DFT results

Q: What does r²SCAN give for Rh2O3(II)-type In2O3?
A: The net moment is 0.0 μB per atom.

Q: What does r²SCAN give for Tl2EuTe2 (space group P-3m1) (remark: the magnetic order is undecided)?
A: The net moment is 1.4 μB per atom.

Task: estimate the r²SCAN result for KBaMgF5 (space group P4/nmm).
Answer: net moment 0.0 μB per atom

Task: estimate the r²SCAN+rVV10 result for SrCa3CdF10 (space group Cm).
Answer: net moment 0.0 μB per atom